{"compound": "amorphous form of InGaZnO4", "system": "In atom (with a share of the trapped electrons; neighbours O at 2.12, 2.14 and 2.17 Å; nearest metal Zn at 2.62 Å; 2.55 Å from the defect) at interstitial H (charge -1; as a hydroxyl; nearest metals In at 2.6 Å, Zn at 2.6 Å, Ga at 2.7 Å, Ga at 2.8 Å and In at 3.0 Å)", "method": "HSE06 ΔSCF on r2SCAN geometries", "remark": "not checked against measurements; a learned potential made the glass; metals trap two of the electrons, and in HSE06 such forms are almost never as stable as charge +1; includes a lasting rearrangement of the glass; without the cell's charged background, about 0.2 eV higher per unit of positive charge", "In 3d BE shift vs. mean In BE of the defect-free film [eV]": -0.30}